Simulation summary

r²SCAN+rVV10 gives the reaction Ti-O + NH3 → Ti-NH2 + H-O of one molecule with one Ti-O bond in TiO$_2$ glass (single typical site, bond length 1.82 Å, target Ti coordination: 5 O, leaving O coordination: 2 Ti, bond angle at O: 146°, molecule alongside but not yet reacted) (remark: a learned potential made the glass; other bonds change too) a Bader charge of the attacked Ti of 2.30 e, a Bader charge of the leaving O of -1.08 e, a Bader charge of the molecule's N of -1.25 e and a Bader charge of the transferred H of 0.46 e.